DFT results

At the r²SCAN level, YZr2N3 [P-3m1, trigonal] shows a magnetic moment of 0.00 μ_B/atom.

At the r²SCAN level, MgIn2 [I4/mmm, tetragonal] shows a magnetic moment of 0.00 μ_B/atom.

At the r²SCAN level, Sr2CdO3 [C2/c, monoclinic] shows a magnetic moment of 0.00 μ_B/atom.

According to r²SCAN+rVV10, AgAlTeS [Cc, monoclinic] has a magnetic moment of 0.00 μ_B/atom.

At the r²SCAN level, Sr2RhO4 (distrontium rhodate) [I4_1/acd, tetragonal] (remark: the magnetic order is undecided) shows a magnetic moment of 0.14 μ_B/atom.

At the r²SCAN level, ThCoSi3 [I4mm, tetragonal] shows a magnetic moment of 0.00 μ_B/atom.

At the r²SCAN+rVV10 level, AlN (aluminum nitride) shows a magnetic moment of 0.00 μ_B/atom.

At the r²SCAN+rVV10 level, Cu2ZnSiSeS3 [P1, triclinic] shows a magnetic moment of 0.00 μ_B/atom.